Calculated properties

| compound | case | functional | remark | ¹⁷O C_Q [MHz] | EFG asymmetry parameter η |
|---|---|---|---|---|---|
| a-InGaZnO₄ model prepared by cooling at 270 K/ps | O atom (bonded to 2 In and 1 Zn at 1.87 to 2.21 Å), quenched structure 1, no defects | r²SCAN | such values missed their lab check; a learned potential made the glass | 6.18 | 0.07 |